First-principles data

Compound & Case & Method & Remark & Result \\
\hline
(2×2)-O/Ru(0001) (0.25 ML, hcp hollow) & C atom (bonded to 3 H and Al) of intact adsorbed AlMe3, coverage 0.99 per nm² & r2SCAN ΔSCF on r2SCAN+rVV10 geometries & not checked against measurements; partly dissociated, with a bond stretched by over 18%; at best metastable, as a reacted form is lower & C 1s binding energy plus the adsorbate-free surface's work function, minus the 1s binding energy of C bonded to 3 H and Al in gaseous AlMe3 -0.91 eV; initial-state part of the C 1s shift (relative to C bonded to 3 H and Al in gaseous AlMe3, after adding the adsorbate-free surface's work function) 0.83 eV; final-state (screening) part of the C 1s shift (relative to C bonded to 3 H and Al in gaseous AlMe3, after adding the adsorbate-free surface's work function) -1.74 eV \\
α-cristobalite SiO2(101) surface with 2.4 OSi(CH3)3 and 2.4 OH groups per nm² & C atom (in C5H8O2; bonded to 3 H and C; one of 2 alike) of reacted acetylacetone (enol) (turned into C6H11O2 (with CH3 from the slab, on Si)), coverage 0.61 per nm² & PBEsol ΔSCF on r2SCAN+rVV10 geometries & not checked against measurements; one of several forms of this termination; other products may be lower & ΔBE(C 1s) vs. C bonded to 3 H and C in Hacac(g) (heavy neighbor at 1.50 Å) -1.56 eV \\
amorphous Al2O3 bearing 7.2 OH groups per square nanometer & C atom (bonded to 3 H and C; one of 3 alike) of intact adsorbed tBuNH2, coverage 0.90 per nm² & r2SCAN ΔSCF on r2SCAN+rVV10 geometries & not checked against measurements; one small patch, and a learned potential made the glass; the surface is metastable, as it has a lower form & core-level C 1s binding-energy shift (relative to C bonded to 3 H and C in gaseous tBuNH2) 0.26 eV; initial-state part of the C 1s shift (relative to C bonded to 3 H and C in gaseous tBuNH2) 1.14 eV; final-state (screening) part of the C 1s shift (relative to C bonded to 3 H and C in gaseous tBuNH2) -0.88 eV \\
bare Rh(111) slab & C atom (in C2H5Zn; bonded to 2 H, C and Zn) of the adsorbed product of the step ZnEt2 → ZnEt* + Et*, coverage 1.01 per nm² & PBEsol ΔSCF on r2SCAN+rVV10 geometries & not checked against measurements; the product may have lower forms & core-level C 1s binding-energy shift (relative to C bonded to 2 H, C and Zn in gaseous ZnEt2, after adding the adsorbate-free surface's work function) -1.31 eV \\